Simulation summary

Compound & Symmetry & Theory & Result \\
\hline
MgNbNi$_{2}$Sn$_{2}$ & R3m, rhombohedral & DFT-r2SCAN & plasma energy ħω_p 2.52 eV; Fermi velocity v$_{F}$ (rms) 3.06 ×10⁵ m/s; ρλ 25.3 ×10⁻¹⁶ Ω m²; smallest principal plasma frequency 1.27 eV; maximum plasma frequency 2.96 eV; figure of merit ρλ along the optimal transport axis 19.1 ×10⁻¹⁶ Ω m² \\
WCo$_{5}$Al$_{4}$ & P4/mmm, tetragonal & DFT-r2SCAN & plasma energy ħω_p 3.76 eV; Fermi velocity v$_{F}$ (rms) 5.24 ×10⁵ m/s; ρλ 19.1 ×10⁻¹⁶ Ω m²; smallest principal plasma frequency 2.65 eV; maximum plasma frequency 4.21 eV; figure of merit ρλ along the optimal transport axis 15.4 ×10⁻¹⁶ Ω m² \\
FeCo2Ni3 & P21/m & DFT-r2SCAN & plasma energy ħω_p 6.08 eV; Fermi velocity v$_{F}$ (rms) 4.16 ×10⁵ m/s; ρλ 8.58 ×10⁻¹⁶ Ω m²; smallest principal plasma frequency 5.56 eV; maximum plasma frequency 6.81 eV; figure of merit ρλ along the optimal transport axis 5.77 ×10⁻¹⁶ Ω m² \\
ordered Mg$_{0.5}$Zn$_{0.5}$In$_{7}$ & P4/mmm, tetragonal & DFT-r2SCAN & plasma energy ħω_p 7.68 eV; Fermi velocity v$_{F}$ (rms) 12.2 ×10⁵ m/s; ρλ 10.9 ×10⁻¹⁶ Ω m²; smallest principal plasma frequency 7.54 eV; maximum plasma frequency 7.74 eV; figure of merit ρλ along the optimal transport axis 10.8 ×10⁻¹⁶ Ω m² \\
WCrP$_{2}$ & Pmc2$_{1}$, orthorhombic & DFT-r2SCAN & plasma energy ħω_p 1.80 eV; Fermi velocity v$_{F}$ (rms) 1.84 ×10⁵ m/s; ρλ 30.7 ×10⁻¹⁶ Ω m²; smallest principal plasma frequency 1.65 eV; maximum plasma frequency 1.91 eV; figure of merit ρλ along the optimal transport axis 26.1 ×10⁻¹⁶ Ω m² \\
La$_{2}$AgZn$_{3}$In$_{4}$ & P$\bar{4}$m2, tetragonal & DFT-r2SCAN & plasma energy ħω_p 4.47 eV; Fermi velocity v$_{F}$ (rms) 7.16 ×10⁵ m/s; ρλ 18.1 ×10⁻¹⁶ Ω m²; smallest principal plasma frequency 4.01 eV; maximum plasma frequency 4.69 eV; figure of merit ρλ along the optimal transport axis 16.4 ×10⁻¹⁶ Ω m² \\
BaHg & Pm$\bar{3}$m, cubic & DFT-r2SCAN & plasma energy ħω_p 5.00 eV; Fermi velocity v$_{F}$ (rms) 7.09 ×10⁵ m/s; ρλ 14.4 ×10⁻¹⁶ Ω m² \\
ordered ScGa$_{0.2}$Al$_{0.8}$ & P4/mmm, tetragonal & DFT-r2SCAN & plasma energy ħω_p 3.39 eV; Fermi velocity v$_{F}$ (rms) 4.75 ×10⁵ m/s; ρλ 21.5 ×10⁻¹⁶ Ω m²; smallest principal plasma frequency 3.09 eV; maximum plasma frequency 3.53 eV; figure of merit ρλ along the optimal transport axis 20.3 ×10⁻¹⁶ Ω m² \\
La$_{2}$AgAu$_{3}$Si$_{4}$ & P$\bar{4}$m2, tetragonal & DFT-r2SCAN & plasma energy ħω_p 4.04 eV; Fermi velocity v$_{F}$ (rms) 6.49 ×10⁵ m/s; ρλ 21.4 ×10⁻¹⁶ Ω m²; smallest principal plasma frequency 2.97 eV; maximum plasma frequency 4.47 eV; figure of merit ρλ along the optimal transport axis 17.7 ×10⁻¹⁶ Ω m² \\
Ag$_{2}$Zn$_{3}$ & I4/mmm, tetragonal & DFT-r2SCAN & plasma energy ħω_p 8.69 eV; Fermi velocity v$_{F}$ (rms) 14.5 ×10⁵ m/s; ρλ 9.70 ×10⁻¹⁶ Ω m²; smallest principal plasma frequency 8.69 eV; maximum plasma frequency 8.70 eV; figure of merit ρλ along the optimal transport axis 9.43 ×10⁻¹⁶ Ω m² \\
La$_{2}$Ni$_{3}$RhP$_{4}$ & P$\bar{4}$m2, tetragonal & DFT-r2SCAN & plasma energy ħω_p 2.96 eV; Fermi velocity v$_{F}$ (rms) 4.08 ×10⁵ m/s; ρλ 26.8 ×10⁻¹⁶ Ω m²; smallest principal plasma frequency 2.43 eV; maximum plasma frequency 3.19 eV; figure of merit ρλ along the optimal transport axis 22.5 ×10⁻¹⁶ Ω m² \\
PbNb$_{2}$F$_{11}$ & Ibam, orthorhombic & DFT-r2SCAN & plasma energy ħω_p 0.37 eV; Fermi velocity v$_{F}$ (rms) 1.06 ×10⁵ m/s; ρλ 404 ×10⁻¹⁶ Ω m²; smallest principal plasma frequency 0.11 eV; maximum plasma frequency 0.57 eV; figure of merit ρλ along the optimal transport axis 180 ×10⁻¹⁶ Ω m² \\
Mg$_{4}$Pd$_{2}$Zn$_{3}$ & P$\bar{3}$m1, trigonal & DFT-r2SCAN & plasma energy ħω_p 7.08 eV; Fermi velocity v$_{F}$ (rms) 10.7 ×10⁵ m/s; ρλ 10.8 ×10⁻¹⁶ Ω m²; smallest principal plasma frequency 6.28 eV; maximum plasma frequency 7.44 eV; figure of merit ρλ along the optimal transport axis 9.95 ×10⁻¹⁶ Ω m² \\
Ca$_{8}$PdCu$_{2}$ & Cm, monoclinic & DFT-r2SCAN & plasma energy ħω_p 2.59 eV; Fermi velocity v$_{F}$ (rms) 3.38 ×10⁵ m/s; ρλ 26.7 ×10⁻¹⁶ Ω m²; smallest principal plasma frequency 2.27 eV; maximum plasma frequency 2.81 eV; figure of merit ρλ along the optimal transport axis 24.2 ×10⁻¹⁶ Ω m² \\
YScInGa & P4mm, tetragonal & DFT-r2SCAN & plasma energy ħω_p 3.77 eV; Fermi velocity v$_{F}$ (rms) 4.56 ×10⁵ m/s; ρλ 19.3 ×10⁻¹⁶ Ω m²; smallest principal plasma frequency 3.66 eV; maximum plasma frequency 3.82 eV; figure of merit ρλ along the optimal transport axis 19.0 ×10⁻¹⁶ Ω m² \\
Sr$_{2}$NiCuAl$_{4}$ & Amm2, orthorhombic & DFT-r2SCAN & plasma energy ħω_p 4.23 eV; Fermi velocity v$_{F}$ (rms) 5.65 ×10⁵ m/s; ρλ 16.6 ×10⁻¹⁶ Ω m²; smallest principal plasma frequency 3.47 eV; maximum plasma frequency 4.66 eV; figure of merit ρλ along the optimal transport axis 14.5 ×10⁻¹⁶ Ω m² \\
PtAuIn & Pmc2$_{1}$, orthorhombic & DFT-r2SCAN & plasma energy ħω_p 5.84 eV; Fermi velocity v$_{F}$ (rms) 9.44 ×10⁵ m/s; ρλ 14.5 ×10⁻¹⁶ Ω m²; smallest principal plasma frequency 4.62 eV; maximum plasma frequency 6.54 eV; figure of merit ρλ along the optimal transport axis 11.5 ×10⁻¹⁶ Ω m² \\
Sc$_{2}$SbN & P4/nmm, tetragonal & DFT-r2SCAN & plasma energy ħω_p 1.60 eV; Fermi velocity v$_{F}$ (rms) 4.44 ×10⁵ m/s; ρλ 89.7 ×10⁻¹⁶ Ω m²; smallest principal plasma frequency 1.53 eV; maximum plasma frequency 1.64 eV; figure of merit ρλ along the optimal transport axis 83.6 ×10⁻¹⁶ Ω m² \\
SrZrAs$_{2}$ & R$\bar{3}$m, rhombohedral & r²SCAN+rVV10 & plasma energy ħω_p 1.94 eV; Fermi velocity v$_{F}$ (rms) 5.65 ×10⁵ m/s; ρλ 75.0 ×10⁻¹⁶ Ω m²; smallest principal plasma frequency 1.65 eV; maximum plasma frequency 2.07 eV; figure of merit ρλ along the optimal transport axis 67.1 ×10⁻¹⁶ Ω m² \\
Sc$_{3}$Pd & Cmcm, orthorhombic & DFT-r2SCAN & plasma energy ħω_p 2.12 eV; Fermi velocity v$_{F}$ (rms) 2.11 ×10⁵ m/s; ρλ 25.2 ×10⁻¹⁶ Ω m²; smallest principal plasma frequency 1.10 eV; maximum plasma frequency 2.62 eV; figure of merit ρλ along the optimal transport axis 17.2 ×10⁻¹⁶ Ω m² \\
Rh$_{5}$Zn$_{4}$Ge & P4/mmm, tetragonal & DFT-r2SCAN & plasma energy ħω_p 5.21 eV; Fermi velocity v$_{F}$ (rms) 6.59 ×10⁵ m/s; ρλ 12.5 ×10⁻¹⁶ Ω m²; smallest principal plasma frequency 3.81 eV; maximum plasma frequency 5.78 eV; figure of merit ρλ along the optimal transport axis 10.0 ×10⁻¹⁶ Ω m² \\
Pt2Cu5 & C2/m & DFT-r2SCAN & plasma energy ħω_p 5.57 eV; Fermi velocity v$_{F}$ (rms) 7.16 ×10⁵ m/s; ρλ 11.9 ×10⁻¹⁶ Ω m²; smallest principal plasma frequency 5.31 eV; maximum plasma frequency 6.07 eV; figure of merit ρλ along the optimal transport axis 10.8 ×10⁻¹⁶ Ω m² \\
Sc5Ga2Te & I4/mcm & DFT-r2SCAN & plasma energy ħω_p 1.89 eV; Fermi velocity v$_{F}$ (rms) 2.06 ×10⁵ m/s; ρλ 31.4 ×10⁻¹⁶ Ω m²; smallest principal plasma frequency 1.86 eV; maximum plasma frequency 1.95 eV; figure of merit ρλ along the optimal transport axis 31.2 ×10⁻¹⁶ Ω m² \\
Zr$_{2}$V$_{3}$Ge$_{4}$ & P2$_{1}$/c, monoclinic & DFT-r2SCAN & plasma energy ħω_p 2.57 eV; Fermi velocity v$_{F}$ (rms) 2.85 ×10⁵ m/s; ρλ 22.3 ×10⁻¹⁶ Ω m²; smallest principal plasma frequency 2.53 eV; maximum plasma frequency 2.62 eV; figure of merit ρλ along the optimal transport axis 21.7 ×10⁻¹⁶ Ω m² \\